Simulation summary

1. saddle point for the gas-phase SiH(CH3)3 + Si2H6 → CH3Si(CH3)2SiH3 + SiH4 silylation reaction, singlet reaction channel: ωB97X-D3(BJ) Si-H distance (breaking bond) 1.73 Å, Si-H Mayer bond order (breaking bond) 0.36, breaking-bond distance r(Si–Si) 2.54 Å, Mayer bond order for the silicon–silicon bond being cleaved 0.57, forming Si-Si bond distance 2.65 Å, Mayer bond order of the forming Si-Si bond 0.44